{"compound": "Bi8 F6 Si1", "space_group": "P422", "method": "r2SCAN meta-GGA", "magnetic moment [μB/atom]": 0.00}
{"compound": "ordered Hg₀.₅Cd₀.₅Te", "space_group": "I4̄2d", "method": "r²SCAN+rVV10", "magnetic moment [μB/atom]": 0.00}
{"compound": "Lu1 N1 Pt1", "space_group": "F4̄3m", "method": "r²SCAN+rVV10", "magnetic moment [μB/atom]": 0.00}
{"compound": "Ag1 Al2 Li1 S4", "space_group": "I4̄", "method": "r2SCAN meta-GGA", "magnetic moment [μB/atom]": 0.00}